DSH run on BaMgSbF (P4/nmm) finished: calculated smallest direct gap = 2.095 eV
optB88-vdW run on Ag2AlBS4 (I-4) finished: calculated smallest direct gap = 2.231 eV
mTASK run on InGaO3 (Pcca), keeping the BiGaO3 lattice finished: calculated smallest direct gap = 2.430 eV [measured: unstrained InGaO3 (β-Ga2O3 type, C2/m): band gap = 3.3 eV (approximate)]
hybrid DFT (HSE06) run on YTlS2 (R-3m), on the lattice of YTlSe2 finished: calculated smallest direct gap = 3.183 eV